Calculated properties

formula  case  functional  remark  molecular adsorption energy (negative if bound) [eV]
a-SiO₂ with a surface OH coverage of 4.1 per nm²  pyrrole adsorbed, 1.45 nm² cell  optB88-vdW//r2SCAN+rVV10  not checked against measurements; one patch of a glass that a learned potential made; the reference surface relaxed to a lower form; the slab has a lower form  -1.03